LAK run on Mg on Hf's site in a stack of monoclinic HfO2(010) between TiN(001) electrodes, 3.2 Å from the electrode's outer plane at interface 1, in the monoclinic HfO2, at a site bonded to 7 O, 9.4×10¹³ per cm² (remark: one site in one model; not checked against measurements) finished: formation energy at the electrode's Fermi level (against hcp Mg and hcp Hf) = 0.83 eV